Calculated properties

| crystal | symmetry | case | theory | remark | electron affinity [eV] |
|---|---|---|---|---|---|
| (11-20) ordered ZnS0.2Se0.6Te0.2 surface | R3m | 6.0 Å slab | r2SCAN meta-GGA | - | 3.48 |
| (0001) hexagonal LaH3O3 surface | - | 9.5 Å slab | MS1 | - | 1.07 |
| (1 0 0) Sc2Se2Te surface | Immm | 7.8 Å slab | HSEsol | - | 3.78 |
| (11-20) InBP2 surface | R3m | 3.6 Å slab | HSE06 hybrid DFT | doubtful: this k-mesh is coarse for a metal | 4.00 |
| (10-10) beta-SrCN2 surface | R-3m | 6.8 Å slab | r2SCAN+SOC | - | 2.83 |
| (0 1 0) InAl2As3 surface | Pmn21 | 12.4 Å slab | r2SCAN+rVV10 | - | 4.01 |
| (1 0 0) ordered In0.6Al0.4P0.4As0.6 surface | Imm2 | 4.1 Å slab | r2SCAN meta-GGA | - | 3.51 |
| (1 1 0) Sc2Zr2O7 surface | C2/m | 15.8 Å slab | GGA-PBEsol | - | 3.02 |